crystal, symmetry, system, functional, remark, result
the gas-phase ligand exchange InCl3 + Si(CH3)3(N(CH3)2) → In(N(CH3)2)Cl2 + SiCl(CH3)3, -, -, ωB97X-D3(BJ), -, In-N distance (new bond in the first product) 1.98 Å; In-N Mayer bond order (new bond in the first product) 1.10; Hirshfeld charge on the In in the first product 0.66 e; Si-Cl distance (new bond in the second product) 2.08 Å; Si-Cl Mayer bond order (new bond in the second product) 1.09; Hirshfeld charge on the Si in the second product 0.39 e
OH-terminated α-cristobalite SiO2(101) with 4.9 single Si-OH groups per nm², -, "band of the C-N stretch of N bonded to C and Mo (mixed with the Mo-N stretch of N bonded to C and Mo; the higher in wavenumber of 2 such; one mode per cell) at the reacting site after the step O-H* + Mo(NtBu)2(NMe2)2 → O-Mo(NtBu)2(NMe2)* + HNMe2, 1.6 nm² cell", DFT-PBEsol, such values missed their lab check in r2SCAN+rVV10; the product may have lower forms, harmonic wavenumber 1258 cm-1
IrSi, Pnma, Mn interstitial defect, RPBE on r2SCAN geometries, not checked against measurements, solution energy (against bulk Mn) 1.38 eV
α-quartz GeO2, -, "complex of an Al-on-Ge substitution and a N-on-O substitution, charge +1, C1 symmetry, local vibrational mode: the 3rd highest of 5 found about its light atoms, in a phonon gap", DFT (r2SCAN), -, share of the mode's kinetic energy (on the defect's N) 0.25; share of the mode's kinetic energy (on an O 1.34 Å from the defect's N) 0.22; share of the mode's kinetic energy (on an Al 1.98 Å from the defect's N) 0.16; share of the mode's kinetic energy (on a Ge 1.93 Å from the defect's N) 0.07; share of the mode's kinetic energy (on a nearby O) 0.05; angle of the motion from the c axis (for the defect's N) 33 degrees
Si, -, "complex of substitutional In and substitutional Pt, charge 0, spin 1/2, about Cs symmetry, nucleus: Si with 1 Pt at 2.32 Å and 3 Si at 2.34 to 2.39 Å, 4.02 Å from the atom with the most spin, mean of 2 alike", DD-PBE0 on HSE06 geometries, the isotropic part lacks core polarization, isotropic ²⁹Si hyperfine coupling a -16.6 MHz; axial ²⁹Si hyperfine coupling b (A∥ = a + 2b) -6.09 MHz
orthorhombic Bi2O9SrTa2, Cmc2_1, "Ba-on-Sr substitution, with the pure elements as reservoirs", r2SCAN with HSE06 band edges, not checked against measurements, formation energy with Fermi level in mid gap 0.50 eV; most stable charge with Fermi level in mid gap 0.00 e
"surface reaction HCOOH* → HCO* + OH* on the (0001) facet of Ru precovered with 1.3 1,3-CHD nm⁻²", -, "1.59 nm² cell, chd: 1,3-cyclohexadiene", RPBE//rev-vdW-DF2, the search may have missed a lower arrangement of the layer; the clean surface's cell may differ in width, "energy of the transition state less that on the clean surface, both relative to the gas 0.11 eV"
Al2Au, Fm-3m, "vacancy-mediated Li diffusion, on Al's site, paired with a vacancy of Al", PBEsol on r2SCAN geometries, the same calculation in r2SCAN missed its lab check, activation energy of diffusion at a fixed vacancy concentration 0.94 eV
surface reaction CH3CH(CH3)OH(ad) → CH3C(CH3)OH(ad) + H(ad) on ethylbenzene-modified Mo(110) (1.7 molecules nm⁻²), -, "1.75 nm² cell, PhEt: ethylbenzene", optB88-vdW//rev-vdW-DF2, the same calculation in rev-vdW-DF2 missed its lab check on clean surfaces' barriers; the search may have missed a lower arrangement of the layer, activation barrier from the adsorbed reactant 1.07 eV
interstitial H atom in the vicinity of the a-Al2O3/a-SiO2 interface, -, "3.6 Å into the amorphous SiO2 from interface 1, bonded to 1 O at charge +1, bonded to 1 Si at charge -1", DFT (r2SCAN), one site in one model; shallow levels aren't counted; its depth differs with its charge, stable charge with the Fermi level at the VBM of amorphous Al2O3 1 e; stable charge with the Fermi level at the CBM of amorphous Al2O3 -1 e
4H-SiC, P63mc, "C on Si's site next to Ga on Si's site, in its lowest form at each charge", hybrid DFT (HSE06), its two charges lie on unlike sites or axes; not checked against measurements, transition level above the valence band top at a hydrostatic volume change of -1.5% (0/-1) 0.517 eV; transition level above the valence band top at a hydrostatic volume change of +1.5% (0/-1) 0.516 eV; transition level above the valence band top at -2% biaxial strain in the (001) plane (0/-1) 0.498 eV; transition level above the valence band top at +2% biaxial strain in the (001) plane (0/-1) 0.395 eV; transition level above the valence band top at -1% strain under uniaxial stress along [100] in the most favourable orientation (0/-1) 0.486 eV; transition level above the valence band top at +1% strain under uniaxial stress along [100] in the most favourable orientation (0/-1) 0.508 eV
transition state of the gas-phase ligand exchange Ta(N(CH3)2)5 + SiH2Cl2 → Ta(N(CH3)2)4Cl + SiH2ClN(CH3)2, -, "singlet path, step 2 of 2", ωB97X-D3(BJ), -, Si-N distance (bond that the reaction forms) 1.89 Å; Si-N Mayer bond order (bond that the reaction forms) 0.75
Cr at the coincidence interface of Cu(111) with N-terminated WC-type TaN(0001), -, "one solute atom per 0.66 nm², matched at 4:3 surface cells, rotated by 30°, TaN strained by -0.6% and -0.6%", DFT (r2SCAN), "not checked against measurements; an idealized interface, with no sites tried inside the TaN; the two sides sheared, so it depends on the coverage", segregation energy from a substitutional site in bulk Cu (negative if bound) (most stable site) -1.31 eV
AlN, -, "complex of a Li-on-Al substitution and a Zn-on-Al substitution, charge -1, spin 1, about Cs symmetry, nucleus: Al with 4 N at 1.86 to 1.91 Å, 4.63 Å from the atom with the most spin, mean of 4 alike", hybrid DFT (HSE06), -, quadrupole coupling eQVzz/h of ²⁷Al 4.77 MHz; field-gradient asymmetry η 0.43; net spin on the atom (in its Voronoi cell) -0.001 electrons; net s spin on the atom (in its PAW sphere) -0.003 electrons; net p spin on the atom (in its PAW sphere) -0.005 electrons; net d spin on the atom (in its PAW sphere) 0.004 electrons
RuTi, Pm-3m, "vacancy-mediated Mg diffusion, on Ru's site, paired with a vacancy of Ru, rich limits set by the pure elements or spontaneous vacancies, ignoring other compounds", optB86b-vdW on r2SCAN geometries, the same calculation in r2SCAN missed its lab check; an upper bound; diffusion in real samples may be far faster, activation energy of diffusion with equilibrium vacancies (Ru-rich) 6.66 eV; activation energy of diffusion with equilibrium vacancies (Ti-rich) 5.13 eV
a-In-Ga-O (cation ratio In:Ga = 2:1), -, "O atom (neighbours In at 2.08 Å (which has 5 O), In at 2.12 Å (5 O), In at 2.18 Å (5 O), In at 2.61 Å (6 O); 2.58 Å from the defect) at interstitial H (charge -1; as H on metal; nearest metals In at 1.9 Å, In at 1.9 Å, Ga at 2.3 Å, In at 3.2 Å and Ga at 3.3 Å)", DFT (r2SCAN), "not checked against measurements; a learned potential made the glass; usually not the lowest form at this charge; without the cell's charged background, about 0.2 eV higher per unit of positive charge; with the core hole its sign may differ", initial-state O 1s binding-energy shift (relative to its element's mean in the defect-free film) -0.24 eV; initial-state O 1s binding-energy shift (relative to the same atom without the defect) -0.70 eV